1. trigonal ZnO (P3m1), +1.2% uniaxial strain along [11-20]: GGA-PBEsol electron effective mass 0.12 m₀ [lab value: unstrained ZnO (wurtzite, P63mc): electron mass 0.23 m_e (band mass, high-frequency limit, cyclotron resonance)]
2. monoclinic K2PdCd2Cl8 (C2/m): HSE (remark: doubtful) electron effective mass 2.59 m₀
3. beta-tetrathiafulvalene (C6H4S4), at 1.5 GPa: HSE12 (remark: doubtful) electron effective mass 2.06 m₀
4. monoclinic Rb2I3Br (C2/m), on the lattice of K2I3Br: GGA-PBEsol electron effective mass 0.62 m₀
5. tetragonal ZrTiO4 (I41md), at 3 GPa: LDA+U electron effective mass 1.03 m₀
6. C4F4S3 (P-1): rVV10 (remark: doubtful) electron effective mass 2.40 m₀
7. cubic Rb2PdH6 (Fm-3m), +1% biaxial strain in the (001) plane: r²SCAN (remark: doubtful) electron effective mass 0.70 m₀
8. orthorhombic RbPbBr3 (Pnma): r²SCAN electron effective mass 0.63 m₀
9. orthorhombic CdP2 (Pna21), +1% biaxial strain in the (100) plane: GGA-PBEsol electron effective mass 0.52 m₀
10. tetragonal Mg2SnSiN4 (I-4): vdW-DF2 electron effective mass 0.26 m₀
11. orthorhombic CSe2 (Cmce), at 3 GPa: PBEsol+D3 electron effective mass 0.72 m₀
12. triclinic C6H14Fe2N4O4Te2 (P-1): rVV10 (remark: doubtful) electron effective mass 7.09 m₀